First-principles data

With transition-state theory on rev-vdW-DF2//r²SCAN+rVV10, we obtain for tricarbonyl(1,3-cyclohexadiene)ruthenium adsorbed on a full inhibitor layer of aniline (bound by aniline → C6H6N* + ½ H2; 1.9 per nm²), less one molecule per cell, on bare ruthenium(0001) (1.57 nm² slab cell, gas phase at 10 Pa) (remark: not checked against measurements; with estimated vibrations) a log10(θ) at adsorption-desorption equilibrium for the intact molecule, 250 °C, reactions ignored of 0.0.